Task: estimate the DFT-r2SCAN result for hexagonal calcium yttrium nickel carbide (CaYNi8C2) [No. 191].
Answer: bulk modulus K 168 GPa

Task: estimate the DFT-r2SCAN result for tetragonal Sr-Pd-Ga compound Sr2PdGa10 [No. 139].
Answer: calculated band-gap energy 0.00 eV

Q: What does DFT-r2SCAN give for trigonal strontium palladium antimonide (Sr2Pd12Sb7) [No. 147]?
A: The EFG tensor eigenvalue Vzz for Sr is -0.57 ×10²¹ V/m², the EFG asymmetry (Sr) is 0.00, the absolute value of the nuclear quadrupole coupling constant of strontium is 4.21 MHz and the highest Sr NQR frequency is 0.702 MHz.

Q: What does DFT-r2SCAN give for tetragonal calcium platinum aluminum germanide (Ca2Pt3Al4Ge) [No. 115]?
A: The width of the hyperbolic region is 0.00 eV and the average interband contribution to Im(ε) in the 800–2500 nm range is 37.